DFT results

crystal & space group & system & method & remark & result \\
\hline
Nb₄InSiC₂ & P-6m2, #187 & - & optB88-vdW & - & density of states within about 0.4 eV of the Fermi level 0.452 states/eV per atom \\
Ge₂PtSe₂Te₂ & - & bismuth on the germanium site in a sheet, 1 in every 10 substituted & HSE06 & doubtful & work function 5.29 eV \\
Hf₅CN₄ & I4/mmm, #139 & (001) slab, 11.3 Å slab & r2SCAN+SOC & doubtful: it includes the strain energy of another functional's geometry & surface energy 1.76 J/m² \\
MnGaAl₂ & I4/mmm, #139 & - & PET-OMat-S (machine-learned potential) & - & formation energy -0.18 eV per atom \\
TaMn2Si & Fm-3m & (110) surface, 4.1 Å film & PBEsol+SOC & - & net magnetic moment 0.69 μB per atom \\
Hf₂Au₃Cu & P4mm, #99 & - & HSE06 & - & calculated band gap 0.00 eV \\
Sr₂Cu₄ZnSi₃ & C222, #21 & arsenic on the silicon site (4-fold site), 1 in every 9 substituted & r2SCAN+SOC & doubtful: it includes the strain energy of another functional's geometry & substitution energy -0.64 eV \\
CsLiI₂ & P4/nmm, #129 & (100) slab, 11.0 Å slab & PBEsol+SOC & - & ionization potential 5.58 eV \\
Ti₂Te & I4/mmm, #139 & - & PBEsol & - & density of states within about 0.4 eV of the Fermi level 0.881 states/eV per atom \\
Mg₄Rh₃Ni & R-3m, #166 & zinc on the magnesium site (next to 3 Ni and 5 Rh), 1 in every 16 substituted & AM05 & - & density of states within about 0.4 eV of the Fermi level 0.643 states/eV per atom \\
gamma-Nb₅Si₃ & - & gallium on the silicon site, 1 in every 12 substituted & r²SCAN & doubtful: the cells may differ in a second way, such as a distortion that only some of them made, so their differences needn't come from the stated change & density of states within about 0.4 eV of the Fermi level 0.580 states/eV per atom \\
Fe₅Rh & P-3m1, #164 & neutral vacant iron site (site 3 of 3), simulation box of 36 atoms & PBEsol & - & mean outward shift of the defect site's first shell of neighbours -0.023 Å; largest shift of a host atom 0.068 Å \\